Relaxed structures from a DFT study of the aqueous oxidation of the Ge-H bond of Ge(SiH3)3-H (a cluster model of SiGe) by H2O2 with HCl; 3 further explicit waters, its parts already together, one-step oxidation

They can include metastable forms and fragments. Learned potentials proposed many of the starting structures.

The reactants' complex (1 Cl, 1 Ge, 19 H, 5 O and 3 Si atoms, singlet), relaxed in B3LYP-D4 in a continuum of water:
29
pbc="F F F"
Si -0.949 -3.072 0.464
Ge 0.42 -1.124 0.678
Si 2.395 -1.347 -0.651
Si 0.972 -0.71 2.966
H -0.381 0.075 0.137
O -2.438 2.261 0.019
O -2.999 0.998 0.405
Cl -0.421 2.966 2.118
O 1.31 2.427 -0.4
O -0.786 -0.321 -2.979
O -0.687 2.028 -1.922
H -0.194 -4.282 0.884
H -1.376 -3.249 -0.95
H -2.166 -2.957 1.31
H 3.065 -2.638 -0.347
H 3.352 -0.245 -0.374
H 2.055 -1.325 -2.099
H -0.243 -0.395 3.759
H 1.596 -1.934 3.537
H 1.943 0.405 3.089
H -2.28 0.363 0.212
H -0.693 1.084 -2.316
H -1.82 2.504 0.784
H 1.798 3.237 -0.62
H 0.845 2.625 0.456
H -1.157 -0.965 -2.353
H 0.095 -0.669 -3.196
H 0.179 2.171 -1.367
H -1.436 2.09 -1.245

The products' complex (1 Cl, 1 Ge, 19 H, 5 O and 3 Si atoms, singlet), relaxed in B3LYP-D4 in a continuum of water:
29
pbc="F F F"
Si -1.26 1.265 -1.077
Ge -2.098 -0.132 0.677
Si -1.677 0.479 2.953
Si -2.29 -2.467 0.184
H 2.566 0.322 -3.486
O 2.921 0.033 -2.632
O 1.48 1.514 1.264
Cl -4.302 0.587 0.579
O 2.881 2.207 -0.97
O 1.428 -1.96 -1.523
O 0.508 -0.993 0.806
H 0.114 0.893 -1.481
H -1.286 2.68 -0.627
H -2.17 1.113 -2.241
H -2.8 -0.036 3.778
H -1.641 1.96 3.061
H -0.403 -0.089 3.454
H -1.72 -3.267 1.297
H -1.549 -2.771 -1.066
H -3.718 -2.832 0.002
H 2.013 1.523 2.072
H 0.866 -1.372 -0.043
H 2.885 0.838 -2.053
H 2.392 2.942 -1.37
H 2.372 1.977 -0.151
H 1.943 -1.236 -1.966
H 0.653 -2.105 -2.088
H 1.19 0.574 1.154
H 0.7 -1.649 1.493
